Simulation summary

formula & symmetry & case & functional & remark & result \\
\hline
TaSb$_2$ (0 0 1) & C2/m & 7.1-Å-thick slab & DFT (PBEsol) & - & density of states within about 0.2 eV of the Fermi energy 0.674 states/eV per atom \\
Hg$_3$Li & - & thin (0001)-oriented layer, ~7 Å thick, outermost Hg replaced by Cu & AM05 & doubtful & density of states within about 0.2 eV of the Fermi energy 0.302 states/eV per atom \\
PdRuGe$_2$ (1 0 0) & P2$_1$ & 9.7-Å-thick slab & r2SCAN meta-GGA & - & density of states within about 0.2 eV of the Fermi energy 0.278 states/eV per atom \\
MoYSe$_3$ & P3m1 & - & PBE+D3(BJ) & - & density of states within about 0.2 eV of the Fermi energy 0.490 states/eV per atom; spin polarisation near the Fermi level 0.49 %; largest local spin magnetic moment μ$_{spin}$ 1.009 Bohr magnetons \\
Pt$_3$Ir & P4/mmm & - & DFT (PBE) & - & density of states within about 0.2 eV of the Fermi energy 1.702 states/eV per atom \\
NiPdGeSi (1 0 0) & Pmn2$_1$ & 3.4-Å-thick slab & DFT (PBE) & - & density of states within about 0.2 eV of the Fermi energy 0.538 states/eV per atom \\
TaW & Cmmm & (010) surface, 9.2 Å film & DFT (PBE) & - & density of states within about 0.2 eV of the Fermi energy 0.822 states/eV per atom \\
rutile-type RuO$_2$ & - & - & r2SCAN meta-GGA & - & density of states within about 0.2 eV of the Fermi energy 0.509 states/eV per atom \\